Crystal	Space group	Theory	Remark	Result
monoclinic yttrium niobate	P2/c, #13	WC	-	mh* (harmonic average over directions) 1.742 m_e
orthorhombic Sr₂HfS₄	Pbam, #55	LDA	-	mh* (harmonic average over directions) 0.584 m_e
trigonal Pb₂HgS₂Se	P3̄m1, #164	OFR2	-	mh* (harmonic average over directions) 0.500 m_e
monoclinic Sr₂CaSnTe₄	P2/m, #10	WC	-	mh* (harmonic average over directions) 0.847 m_e
trigonal Cd₅PbSe₄Te₂	P3m1, #156	r2SCAN	-	mh* (harmonic average over directions) 0.375 m_e
monoclinic BaSr₃Mg₂As₄	Cm, #8	PBEsol	-	mh* (harmonic average over directions) 0.377 m_e; highest phonon frequency at q = 0 for the cell used in the calculation 275.0 cm^-1; mixing enthalpy with respect to Cmc21 Ba₂MgAs₂ and Cmc21 Sr₂MgAs₂ 14.80 meV per atom
AuSiAs	R3m	r2SCAN	doubtful	mh* (harmonic average over directions) 0.259 m_e
rhombohedral BaSc₂HfO₆	R3, #146	LDA	doubtful	mh* (harmonic average over directions) 3.013 m_e
rhombohedral K₃InCl₆	R3̄, #148	vdW-DF3-opt1	-	mh* (harmonic average over directions) 5.135 m_e
monoclinic InAlBAs₃	Cm, #8	AM05	-	mh* (harmonic average over directions) 0.126 m_e
tetragonal Ag₂CuVTe₄	P4̄2m, #111	LDA	-	mh* (harmonic average over directions) 0.444 m_e
trigonal YGa₄AlAs₆	P3m1, #156	LDA	-	mh* (harmonic average over directions) 0.215 m_e
Pb6SSe3Te2	C2/m	HSE06	doubtful	mh* (harmonic average over directions) 0.144 m_e
hexagonal LiIBr₂	P6₃/mmc, #194	r2SCAN	-	mh* (harmonic average over directions) 1.157 m_e
rhombohedral As₂S₂Te	R3m, #160	LAK	doubtful	mh* (harmonic average over directions) 0.423 m_e
Cs3RbPd2H8	P-4	SOGGA	doubtful	mh* (harmonic average over directions) 8.286 m_e
NaLaRuH6	F-43m	r2SCAN	-	mh* (harmonic average over directions) 3.123 m_e
SrYAgSSe2	Cmcm	r2SCAN	-	mh* (harmonic average over directions) 0.526 m_e
trigonal CsPbInCl₆	P312, #149	PBEsol	doubtful: two programs disagree under PBEsol	mh* (harmonic average over directions) 7.928 m_e
Ba3GeS2O3	R3m	PBEsol	-	mh* (harmonic average over directions) 0.694 m_e; G_VRH 19.67 GPa; VRH-averaged elastic modulus E 51.81 GPa; highest phonon frequency at q = 0 for the cell used in the calculation 650.6 cm^-1; polycrystalline Poisson's ratio ν (Hill average) 0.317; polycrystalline P-wave velocity 3.955 km/s
monoclinic BeCd₂STe₂	Cm, #8	r2SCAN	-	mh* (harmonic average over directions) 0.305 m_e; G_VRH 21.56 GPa; VRH-averaged elastic modulus E 56.82 GPa; polycrystalline Poisson's ratio ν (Hill average) 0.318; polycrystalline P-wave velocity 3.901 km/s
trigonal MgZn₅S₄Se₂	P3m1, #156	PBEsol	-	mh* (harmonic average over directions) 0.395 m_e; G_VRH 28.19 GPa; VRH-averaged elastic modulus E 74.46 GPa; second-order elastic constant C11 110.2 GPa; second-order elastic constant C12 52.56 GPa
cubic HfPdPb	F4̄3m, #216	PBEsol	doubtful: the gap is so narrow that the bands may be inverted	mh* (harmonic average over directions) 0.420 m_e
Sr3CaMg2Se6	C2	r2SCAN	-	mh* (harmonic average over directions) 0.463 m_e; highest phonon frequency at q = 0 for the cell used in the calculation 234.6 cm^-1